Calculated properties

RPBE run on isolated Nb adatom at the A step of stepped Co(0001) (square microfacet) finished: relative energy of the lower-edge step site (terrace = 0) = -0.730 eV
RPBE run on a single Au adatom at a close-packed step of Rh(100) finished: relative energy of the lower-edge step site (terrace = 0) = -0.146 eV
r²SCAN+rVV10 run on lone Hf adatom on stepped Pd(111) at the B step (triangular microfacet) (remark: the adatom is metastable, as it's lower once it enters or rearranges the surface; the slab's magnetism may be an artefact) finished: relative energy of the lower-edge step site (terrace = 0) = -1.434 eV
r²SCAN+rVV10 run on a single Mn adatom at a B step (with a triangular microfacet) of Pt(111) (remark: the slab's magnetism may be an artefact) finished: relative energy of the lower-edge step site (terrace = 0) = -0.740 eV
r²SCAN+rVV10 run on isolated Sb adatom at the A step of stepped Ni(111) (square microfacet) finished: relative energy of the lower-edge step site (terrace = 0) = -0.933 eV
RPBE run on a single Co adatom at a close-packed step of Au(100) finished: relative energy of the lower-edge step site (terrace = 0) = -0.134 eV
DFT (PBEsol) run on isolated Zn adatom at the A step of stepped Os(0001) (square microfacet) finished: relative energy of the lower-edge step site (terrace = 0) = -1.041 eV
DFT (PBEsol) run on isolated Bi adatom at the A step of stepped Cu(111) (square microfacet) finished: relative energy of the lower-edge step site (terrace = 0) = -0.866 eV
r²SCAN+rVV10 run on isolated Cu adatom at the A step of stepped Zr(0001) (square microfacet) (remark: the slab's magnetism may be an artefact) finished: relative energy of the lower-edge step site (terrace = 0) = -0.608 eV
DFT (PBEsol) run on lone Ag adatom on stepped Ti(0001) at the B step (triangular microfacet) finished: relative energy of the lower-edge step site (terrace = 0) = -0.226 eV
r²SCAN+rVV10 run on a single Al adatom at a B step (with a triangular microfacet) of Ag(111) (remark: the adatom is metastable, as it's lower once it enters or rearranges the surface) finished: relative energy of the lower-edge step site (terrace = 0) = -0.737 eV
DFT (PBEsol) run on Mn adatom at a close-packed V(110) step (remark: functionals disagree on its spin) finished: relative energy of the lower-edge step site (terrace = 0) = -0.797 eV